LDA run on AuRbF6 (space group R-3) (remark: doubtful) finished: average electron effective mass = 4.60 m_0
r2SCAN run on AgScSr2F8 (space group I4/mmm) finished: average electron effective mass = 0.75 m_0
AM05 run on Ta2CdO6 (space group Imm2) (remark: doubtful) finished: average electron effective mass = 0.74 m_0
PBEsol run on Ca2Zn2AsS2Cl (space group Imm2) finished: average electron effective mass = 0.21 m_0
optB88-vdW run on SrCO3 (space group R3m) finished: average electron effective mass = 0.82 m_0
r2SCAN run on SnTiCaO5 (space group C2/c) finished: average electron effective mass = 0.56 m_0
TASK run on SnSi5 (space group P3m1) finished: average electron effective mass = 0.28 m_0
vdW-DF-cx run on AlInSi2O7 (space group C2) finished: average electron effective mass = 0.42 m_0